Ge3Sb16Se30 in No. 156, orbitals: Ge Sb Se / r2SCAN+rVV10 / depth of a free layer's highest filled level below the vacuum's 5.31 eV / step in the vacuum level across a free layer 0.37 eV / computed excess of a free layer's band gap over the crystal's -0.01 eV / net moment of a free layer 0 μB per nm² / exfoliation energy 7.2 meV/Å²